Crystal, Space group, Case, Method, Remark, Result
CsO3I, "R3m, no. 160", -, DFT-PBEsol, -, shear modulus (Hill average) 14.77 GPa; Young's modulus (Hill average) 36.72 GPa; elastic constant C11 49.44 GPa; elastic constant C12 15.34 GPa; elastic constant C13 11.52 GPa; elastic constant C33 40.52 GPa
InGa6As5Sb2, "Imm2, no. 44", -, DFT-PBEsol, without LO-TO splitting, top optical phonon 259 cm-1
Ge6SiC, R3m, -0.5% uniaxial strain along [0001], DFT (LDA), -, volume 18.8 Å³/atom
LaHS2, "P21/m, no. 11", -2% uniaxial strain parallel to [100], HISS, -, theoretical band gap 3.71 eV